Computed values

When the reaction cyclo[CCCH2CHCCHCHCH]* → cyclo[CCCHCHCCHCHCH]* + H* on Rh(100) is calculated with RPBE//rev-vdW-DF2, the E$_a$ from the adsorbed reactant is 1.12 eV.
When the etch step (*O)ZrF3 + HCl(g) → *OH + ZrClF3(g) (HCl breaking the last Zr-O back bond; once the site has reacted with 2 HF; Zr in place of the reacting Si atom; the site also has a dative bond to *OH) on α-cristobalite SiO2(101) with 4.9 single silanols per nm² (1.63 nm² cell) is calculated with r2SCAN+rVV10, the zero-point vibrational energy (ZPVE) correction to the barrier height from the adsorbed state is 0.06 eV, the transition-state ZPVE relative to that of the separated reactants is 0.13 eV, the ZPE correction to E$_{ads}$ (before reaction) is 0.07 eV and the zero-point contribution to ΔE$_{rxn}$ from separated reactants to separated products is 0.09 eV.
When the step SiH$_4$* + F* → SiH$_3$* + HF* on Ir(211) with a preadsorbed F coverage of 12.8 nm⁻² (slab cell with a surface area of 1.09 nm²) is calculated with rev-vdW-DF2 (remark: this method missed its lab check on clean surfaces' barriers; the layer rearranges into a higher form than its reference, and a lower one may exist; an adsorbed state may be short-lived; a pose with a barely broken bond is lower; the products may have a lower form, or attract), the reverse reaction barrier with respect to separately adsorbed products is 1.70 eV.
When an O atom (bonded to 2 In and 1 Zn; 3.32 Å from the defect) at an O vacancy with one H 2.2 Å away (charge -1; as H on metal; the missing O was bonded to 2 In and 1 Zn; the metals nearest to the vacant site are In at 1.6 Å, Zn at 1.7 Å, In at 2.4 Å, Ga at 3.3 Å and In at 3.5 Å) in amorphous phase of In-Ga-Zn-O with 3:1:1 cation stoichiometry is calculated with DFT (r2SCAN) (remark: such values missed their lab check; a learned potential made the glass; it may ionize in a larger cell; metals trap two of the electrons, and in HSE06 such forms are almost never as stable as charge +1), the C_Q(¹⁷O) is 5.20 MHz and the asymmetry parameter of the nuclear quadrupole interaction is 0.47.
We ran DD-PBE0 on HSE06 geometries on Cu on Zn's site next to Li on Zn's site in wurtzite ZnO in P63mc (charge 0, spin 1, about Cs symmetry, nucleus: O with 1 Cu at 1.92 Å and 3 Zn at 1.98 to 2.00 Å, 1.92 Å from the atom with the most spin) and found that its isotropic ¹⁷O hyperfine constant A$_{iso}$ is -4.32 MHz, its anisotropic part b of the ¹⁷O hyperfine interaction (A∥ = a$_{iso}$ + 2b) is 4.05 MHz, its nuclear quadrupole coupling constant of ¹⁷O is 1.07 MHz and its integrated spin magnetization in the atom's Voronoi volume is 0.092 electrons.
When an AP-stacked MgCl$_2$-on-PtSe$_2$ bilayer in the AbC CbA registry (site order bottom to top, uppercase = anion, coherently strained layers) is calculated with DFT (LDA) (remark: not checked against measurements), the relative energy ΔE (reference: AbC AcB stacking) is 43.17 meV per unit cell, the vertical distance between the nearest atomic planes of adjacent layers is 3.692 Å and the Δφ (electrostatic potential in vacuum, above minus below) is 99.3 mV.
When H$_3$PO$_4$-induced splitting of Si(OH)F$_2$-OSiH$_3$ (SiO$_2$ model cluster) at its Si–O bond under aqueous conditions (microsolvated by 4 extra waters, 1 mol/L etchant, associative route) is calculated with LC-ωPBE-D3(BJ)/SMD//B3LYP-D4 (remark: this method missed its lab check), the relative Gibbs energy of the pre-reactive complex (25 °C, separated reactants as zero) is 12.1 kJ mol⁻¹, the Gibbs free energy of the first transition state (Si-O bond formation) relative to the separated reactants at 25 °C is 32.5 kJ mol⁻¹, the G(first intermediate, adduct) − G(separated reactants) at 25 °C is 12.2 kJ mol⁻¹, the relative Gibbs energy of the adduct INT2 (25 °C, separated reactants as zero) is 35.3 kJ mol⁻¹, the ΔG(separated reactants → Si-O cleavage TS3) at 25 °C is 50.7 kJ mol⁻¹ and the relative Gibbs energy of the post-reaction complex (25 °C, separated reactants as zero) is 33.1 kJ mol⁻¹.
When a S-for-O substitution adjacent to a Ca-for-Hf substitution (SO–CaHf) in monoclinic HfO$_2$ in P2$_1$/c (charge +2, on the O site with 3 Hf at 2.04 to 2.14 Å, atom: Ca with 6 O at 2.13 to 2.34 Å and 1 S at 2.82 Å, part of the defect) is calculated with DFT (r2SCAN), the net Bader charge on Ca in the ground state is 1.56 e.
We ran LC-ωPBE-D3(BJ)/SMD//B3LYP-D4 on the aqueous cleavage of the Si-O bond of Si(CH3)(OH)2-OSiH3 (a cluster model of a low-k organosilicate) by water (6 further explicit waters, in pure water, an alternative to the lowest path found, direct path with no adduct) (remark: this method missed its lab check) and found that its Gibbs free energy barrier at 25 °C (largest rise from the reactants or any preceding minimum) is 108.5 kJ mol⁻¹.
When the aqueous cleavage of the Hf-O bond of HfF3-OHf(OH)3 (a cluster model of HfO2) by HF (3 further explicit waters, etchant at 1 mol/L, a path on which the metal first binds the new group) is calculated with ωB97M-V/SMD//B3LYP-D4 (remark: this method missed its lab check; includes the metal's uptake of water; the metal may hold too few waters; forms with a further bridge, which can be much lower, were left out), the ΔE$_{el}$(separated reactants → reactant complex) is -179.5 kJ mol⁻¹, the ΔE$_{elec}$ of TS1 (Hf–F formation, H transfer) vs. separated reactants is -150.0 kJ mol⁻¹, the relative electronic energy of the intermediate with the bond uncleaved and a new ligand other than water at the metal center (separated reactants = 0) is -249.2 kJ mol⁻¹, the electronic energy ΔE of the second TS (rupture of the Hf–O bond) measured from the separated reactants is -181.6 kJ mol⁻¹ and the E$_{el}$(product complex) − E$_{el}$(separated reactants) is -202.0 kJ mol⁻¹.
We ran HSE06-D3(BJ)//r2SCAN+rVV10 on the etch step (*N)2(*NH)SiCl + H2O(g) → (*N)(*NH)SiCl(OH) + *NH (H2O breaking the Si-N back bond (to *N)) on β-Si3N4(0001) with 6.0 Cl and 6.0 NH per nm² (1.50 nm² cell) (remark: not checked against measurements) and found that its ΔE$_{ads}$ prior to reaction (< 0 when bound) is -0.16 eV, its reaction energy from separated reactants to product is 0.61 eV and its net energy change from non-interacting reactants to product at the preferred site among those tested is 0.50 eV.
We ran hybrid DFT (HSE06) on a missing Ga atom adjacent to a P-for-N substitution (VGa–PN) in wurtzite GaN (spin state with total moment 0 μB for defect charge -1 and 1 μB for defect charge -2) (remark: the same atoms are lower as another defect; a lower electronic state was found; other motions may carry the capture; such barriers missed their lab check, and real ones can be far lower) and found that its non-radiative hole-capture barrier by Marcus theory, starting from charge state -2 is 0.52 eV.